First-principles data

When BN (P$\bar{6}$m2) (+1% biaxial strain in the (0001) plane) is calculated with rev-vdW-DF2, the lattice strain Δd/d$_0$ of the (0001) planes is 0.052 %.